First-principles data

## tetragonal NbAgNa2Se4 (I-42m)
r²SCAN results
energy separation between the two highest valence bands: 0.00 eV

## orthorhombic Pd2SrBa (Amm2)
r²SCAN results
E_f: -0.59 eV per atom